First-principles data

crystal & symmetry & case & method & result \\
\hline
As4Ba3Li4 & Immm & absolute temperature 300 K & r²SCAN & lattice thermal conductivity (κ_l) along [100] 1.9 W/m·K; κ_lat (b axis) 1.5 W/m·K; c-axis lattice thermal conductivity 1.1 W/m·K \\
AgCdGaTe3 & Cm & absolute temperature 300 K & r²SCAN+rVV10 & lattice thermal conductivity 1.7 W/m·K; κ_lat without phonon-isotope scattering 1.7 W/m·K; lattice thermal conductivity at a grain size of 100 nm 1.0 W/m·K; phonon thermal diffusivity D_ph 1.3 mm²/s; constant-volume heat capacity 1.27 MJ/(m³ K); heat-capacity-weighted anharmonic linewidth-to-frequency ratio in percent 3.4 \\